Computed values

With PET-MAD-S 1.6 (machine-learned potential), we obtain for Pb4HgSe5 [R-3m] (remark: without LO-TO splitting) a highest-frequency Γ mode without LO–TO splitting of 154 1/cm. Calculations on RbLiSiF6 [P312] with PET-MAD-S 1.6 (machine-learned potential) (remark: without LO-TO splitting) yield a highest-frequency Γ mode without LO–TO splitting of 748 1/cm. With DFT (r2SCAN), we obtain for tetragonal Y₂Mn₃CoSi₄ [P4̄m2, #115] (remark: doubtful; without LO-TO splitting) a highest-frequency Γ mode without LO–TO splitting of 397 1/cm. With rev-vdW-DF2, we obtain for orthorhombic Hf₂N₂BrI [Pmm2, #25] (remark: without LO-TO splitting) a highest-frequency Γ mode without LO–TO splitting of 670 1/cm. With SevenNet-l3i5 (machine-learned potential), we obtain for Nb2Pt [I4/mcm] (remark: without LO-TO splitting) a highest-frequency Γ mode without LO–TO splitting of 233 1/cm. Calculations on triclinic C₇H₇N₅O₂S [P1̄, #2] (at 3 GPa) with r2SCAN+D3(BJ) (remark: without LO-TO splitting) yield a highest-frequency Γ mode without LO–TO splitting of 3592 1/cm. Calculations on trigonal HfTi₃Si₂C₆ [P3m1, #156] with MACE-MPA-0 (machine-learned potential) (remark: without LO-TO splitting) yield a highest-frequency Γ mode without LO–TO splitting of 680 1/cm. With DFT (PBEsol), we obtain for trigonal NaAlS₂ [P3̄m1, #164] (remark: without LO-TO splitting) a highest-frequency Γ mode without LO–TO splitting of 449 1/cm. With PBEsol+D3, we obtain for MgCdSi2As4 [I-4] (remark: without LO-TO splitting) a highest-frequency Γ mode without LO–TO splitting of 402 1/cm. With PET-OMat-S (machine-learned potential), we obtain for tetragonal Ag₄Ni₄Bi [I4/mmm, #139] (remark: without LO-TO splitting) a highest-frequency Γ mode without LO–TO splitting of 221 1/cm. With MACE-MPA-0 (machine-learned potential), we obtain for monoclinic HfMo₂TiO₈ [P2/m, #10] (remark: without LO-TO splitting) a highest-frequency Γ mode without LO–TO splitting of 698 1/cm. With DFT (r2SCAN), we obtain for tetragonal Lu₄FeZn₃ [P4/mmm, #123] (remark: without LO-TO splitting) a highest-frequency Γ mode without LO–TO splitting of 188 1/cm. Calculations on rhombohedral HfTi₃MoC₅ [R3m, #160] with PET-OMat-S (machine-learned potential) (remark: without LO-TO splitting) yield a highest-frequency Γ mode without LO–TO splitting of 706 1/cm. With SevenNet-l3i5 (machine-learned potential), we obtain for rhombohedral Cd₆Au [R3̄, #148] (remark: without LO-TO splitting) a highest-frequency Γ mode without LO–TO splitting of 133 1/cm. Calculations on trigonal Fr₃HF₂ [P3̄m1, #164] with DFT (PBEsol) (remark: without LO-TO splitting) yield a highest-frequency Γ mode without LO–TO splitting of 664 1/cm. Calculations on tetragonal ScMn₂P₂ [I4/mmm, #139] with SevenNet-l3i5 (machine-learned potential) (remark: doubtful: it relaxed to a cell whose proportions differ from the given one's by over 8%; without LO-TO splitting) yield a highest-frequency Γ mode without LO–TO splitting of 454 1/cm. Calculations on MgLuCu2 [P4/mmm] with hybrid DFT (HSE06) (remark: without LO-TO splitting) yield a highest-frequency Γ mode without LO–TO splitting of 239 1/cm. Calculations on TlHgSbBr6 [P312] with DFT (PBEsol) (remark: without LO-TO splitting) yield a highest-frequency Γ mode without LO–TO splitting of 156 1/cm. With r2SCAN+rVV10, we obtain for monoclinic CaSnBr₄ [C2/m, #12] (remark: without LO-TO splitting) a highest-frequency Γ mode without LO–TO splitting of 217 1/cm. With DFT (r2SCAN), we obtain for tetragonal Cd₈Al [I4/mmm, #139] (remark: without LO-TO splitting) a highest-frequency Γ mode without LO–TO splitting of 153 1/cm. Calculations on ZrSn2O6 [P-31m] with rigid-ion Morse (force field) (remark: without LO-TO splitting) yield a highest-frequency Γ mode without LO–TO splitting of 818 1/cm. Calculations on triclinic cadmium disulfate (CdS₂O₇) [P1̄, #2] with PET-OMat-S (machine-learned potential) (remark: without LO-TO splitting) yield a highest-frequency Γ mode without LO–TO splitting of 1262 1/cm. Calculations on rhombohedral CsLaO₂ [R3̄m, #166] with MACE-MPA-0 (machine-learned potential) (remark: without LO-TO splitting) yield a highest-frequency Γ mode without LO–TO splitting of 386 1/cm. Calculations on tetragonal NbCoAl₅ [P4/mmm, #123] with PET-OMat-S (machine-learned potential) (remark: without LO-TO splitting) yield a highest-frequency Γ mode without LO–TO splitting of 369 1/cm.